Simulation summary

hexagonal Ho3Mg3CuAu2 in P-62m, element: H
functional: r²SCAN
average binding energy per inserted H atom: 0.29 eV

Ti5Pt3C in P63/mcm
functional: r²SCAN
crystal density: 10.55 g/cm3
formation energy ΔEcp relative to the most competing phases: 38 meV/atom
cohesive energy: 6.27 eV/atom
electronic density of states at the Fermi level N(EF): 0.69 per eV per atom

triclinic RbH2PO4 in P1
functional: rev-vdW-DF2
heat of formation: -1.9 eV/atom
lab value: RbH2PO4 (I-42d): formation enthalpy = -1569.7 kJ/mol (298 K)

Mo(OH)3·H2O in Pc
functional: r2SCAN+U+rVV10
cell volume per atom: 8 A^3/atom